wurtzite Al<sub>0.75</sub>Sc<sub>0.25</sub>N alloyed with Zn at 2.08% of the metal sites and O at 2.08% of the non-metal sites, cell and ions relaxed to zero stress, one Al<sub>35</sub>Sc<sub>12</sub>ZnN<sub>47</sub>O SQS cell, single ferroelectric domain by DFT (LDA) (remark: the same calculation in r2SCAN+rVV10 missed its lab check) → 33 component of the piezoelectric strain tensor d 19.2 pm/V, 31 component of the piezoelectric strain tensor d -7.1 pm/V, 15 component of the piezoelectric strain tensor d -3.1 pm/V, d33,f (clamped film, along c) 10.75 pm/V
MoO<sub>2</sub>Br adsorbate on the mixed molybdenum/nitrogen termination of beta-Mo<sub>2</sub>N(001) by rev-vdW-DF2 (remark: this method missed its lab check) → E<sub>ad</sub> (negative = bound) -5.47 eV, formation energy relative to Mo(s), HBr(g), H<sub>2</sub>O(g) and H<sub>2</sub>(g) -3.76 eV
oxygen interstitial close to the amorphous HfO<sub>2</sub>/amorphous InGaZn<sub>4</sub>O<sub>7</sub> interface, 1.2 Å from interface 1 in a-HfO<sub>2</sub>, bonded to 2 O for q = +2 and to 2 Hf + 1 Zn for q = -2 by hybrid DFT (HSE06) (remark: one site in one model; the defect moves or rebonds away from this site; its depth differs with its charge; this method missed its lab check) → (+2/0) charge transition level above the VBM of amorphous InGaZn<sub>4</sub>O<sub>7</sub> 1.02 eV, energy from the +2/0 transition level up to the amorphous InGaZn<sub>4</sub>O<sub>7</sub> CBM 1.46 eV, (+2/0) charge transition level above the VBM of amorphous HfO<sub>2</sub> 0.76 eV, energy from the +2/0 transition level up to the amorphous HfO<sub>2</sub> CBM 4.80 eV
cubic NiAl [Pm-3m], free-standing (110) slab, 3.04 nm thick,, 15 atomic planes, ordered array of 8.6 N adatoms per nm² on the upper surface by DFT (r2SCAN) (remark: the adsorbed layer is unstable against desorbing as molecules) → optimized spacing between layers 1 and 2, counted from the top surface 2.111 Å, optimized spacing between layers 2 and 3, counted from the top surface 2.033 Å, optimized spacing between layers 3 and 4, counted from the top surface 2.023 Å
orthorhombic NiSi [Pnma], Zn impurity, chemical potentials bounded by the elemental phases or spontaneous vacancy formation, competing compounds not considered by RPBE on r2SCAN geometries (remark: the same calculation in r2SCAN missed its lab check) → equilibrium activation energy Q for diffusion via Si vacancies in the Ni-rich limit, measured from its lowest-energy site 1.94 eV, Si-rich equilibrium activation enthalpy of diffusion via V_Si, with its most stable site as the zero of energy 2.86 eV
the gas-phase reaction Mg(thd)2 + NH3 → Mg(NH2)(thd) + Hthd, thd: 2,2,6,6-tetramethyl-3,5-heptanedionato by ωB97M(2)//PBE0-D3(BJ) (remark: not checked against measurements) → enthalpy of reaction at 298 K 195.7 kJ mol⁻¹
amorphous SiO2 with 4.1 OH per nm², etch step (*O)2Si(OH)2 + H2O(g) → (*O)Si(OH)3 + *OH (H2O breaking the Si-O back bond, with a neighbouring group of the surface as the proton's relay), at a site where one Si atom starts bonded to O at 1.60, O at 1.63, O at 1.64, O at 1.64 Å, 1.45 nm² cell by r2SCAN+rVV10 (remark: one patch of a glass that a learned potential made; one site of one small amorphous model; the surface is metastable, as it has a lower form) → Si-O separation at the saddle point (bond formed in the reaction) 1.69 Å, O-H distance at the transition state (a bond that the reaction forms, shorter of two) 1.09 Å, O-H distance at the transition state (a bond that the reaction forms, longer of two) 1.92 Å, O-H distance at the transition state, a bond that the reaction breaks, shorter of two 1.01 Å, O-H interatomic distance at the saddle point, longer of two bonds the reaction breaks 1.39 Å, interatomic Si-O distance in the activated complex (bond cleaved by the reaction) 3.35 Å
elementary step WCl<sub>2</sub>(ads) + H(ads) → WCl(ads) + HCl(ads) on tetragonal WSi<sub>2</sub>(112) with Si termination by harmonic transition-state theory on RPBE//rev-vdW-DF2 → log10 k<sub>fwd</sub> (s⁻¹ per site, unit coverages) at 200 °C -3.6, log10 k<sub>fwd</sub> (s⁻¹ per site, unit coverages) at 300 °C -0.7, log10 k<sub>fwd</sub> (s⁻¹ per site, unit coverages) at 400 °C 1.4, log10 of the backward rate constant in site⁻¹ s⁻¹ at 300 °C and unit coverages 8.9
the gas-phase reaction HfCl3(OEt) → HfCl3 + OEt by ωB97M(2)//PBE0-D3(BJ) (remark: not checked against measurements) → bond dissociation enthalpy at 298 K 519.0 kJ mol⁻¹
a-SiBCN (8 at.% H, Si<sub>28</sub>B<sub>24</sub>N<sub>54</sub>C<sub>8</sub>H<sub>10</sub> supercell), reaction Si-C + HBr → Si-Br + H-C of one molecule with one Si-C bond, lowest of all such bonds tested by rev-vdW-DF2 on r2SCAN+rVV10 geometries (remark: barely checked against measurements; the glass is a bond-switching model; this glass's gap and easiest reactions may be those of defects; probably about 0.2 eV too low, to judge by coupled cluster on molecules; the molecule may have easier ways to react) → ΔE‡ (relative to the separated gas molecule and glass) 1.13 eV
gas-phase reaction MoCl5 + Si(OH)(OSiH3)3 → Mo(OH)Cl4 + SiCl(OSiH3)3, second reactant: a molecular model of a lone silanol; surface modeled: silica by PW6B95-D3(BJ)//ωB97X-D3(BJ) (remark: not checked against measurements) → ΔH<sub>rxn</sub> at 298 K 9.4 kJ mol⁻¹
gas-phase dissociative ionization e⁻ + SnMe3(iPr) → SnMe2(iPr)⁺ + CH3 + 2 e⁻ by B2GP-PLYP-D3(BJ)//ωB97X-D3(BJ) (remark: not checked against measurements) → thermochemical threshold E<sub>th</sub>(0 K) 9.09 eV